First-principles data

Cr3Ru on amorphous Al2O3
functional: r2SCAN
remark: a learned potential made the glass
metal work function after separation from the dielectric: 4.133 eV
unrelaxed work of separation: 2.347 J/m^2

I-42d AgAlTe2(110) on I-42d CdSnAs2(110)
functional: r2SCAN+rVV10
reversible work per unit area to separate the interface into two free surfaces: 1.08 J/m^2
closest atomic contact across the interface: 2.42 Å
potential step due to the interface dipole: 0.05 eV